Computed values

A (001) slab of NbTiGe (#139) (film 14.2 angstroms in thickness) was studied in r2SCAN, where its vacuum work function equals 3.59 eV.